Simulation summary

DFT-r2SCAN predicts that H_i defect in amorphous Sn-Zn oxide, cation ratio Sn:Zn = 2:1 (remark: a learned potential made the glass; probably too shallow; leaves out levels buried in the valence band) has a standard deviation over sites of the filled Kohn-Sham level of H (charge -1) of 0.12 eV.